First-principles data

r²SCAN+rVV10 with HSE06 band edges predicts that Im-3m Ta(110) on I4/mcm Ba3TiS5(001) (remark: this method failed a lab check: a barrier's change between two metals on one substrate) has an n-type Schottky barrier height of 0.486 eV and a p-type Schottky barrier height of 1.72 eV.

r2SCAN meta-GGA predicts that YCu6Ge2 in P4/mmm has an E_f of -0.25 eV/atom.

r²SCAN+rVV10 gives orthorhombic PtSi(101) covered by tetragonal Pt3Ge(112) a work of separation of 3.09 J/m2, a smallest cross-interface atomic separation of 2.31 angstrom and a Φ(Pt3Ge) − Φ(PtSi) of 0.0110 eV.

r²SCAN+rVV10 predicts that β-ThCl4(001) covered by cubic Fe3O4(100) (remark: this method failed a lab check: work of separation) has a work of separation of 0.762 J/m2.

r²SCAN+rVV10 predicts that orthorhombic TaVO5(100) covered by trigonal SnSe2(0001) has a work of separation of 0.130 J/m2, a smallest cross-interface atomic separation of 2.98 angstrom and an interfacial dipole shift of -0.0456 eV.

r2SCAN meta-GGA gives Cu3Fe in contact with a-ZrO2 (remark: a learned potential made the glass) a work function Φ of the detached electrode of 4.26 eV and a work of separation W_sep without relaxation of 1.25 J/m2.

r2SCAN meta-GGA gives RbInO2 in R-3m a cell volume per atom of 15.5 Å³/atom.

r²SCAN+rVV10 with HSE06 band edges predicts that hexagonal Ho(10-11) on a cubic ScPtSb(110) substrate (remark: this method failed a lab check: a barrier's change between two metals on one substrate; 4f levels left out) has an n-type Schottky barrier height of 0.682 eV and a p-type Schottky barrier height of 0.0949 eV.